Computed values

Compound  Case  Functional  Remark  Lattice constant a [Å]
ZB GaN containing 12.5% zinc and 12.5% hafnium (cation basis)  zero stress, one Ga36Zn6Hf6N48 special quasirandom structure (SQS)  LDA  not checked against measurements  4.519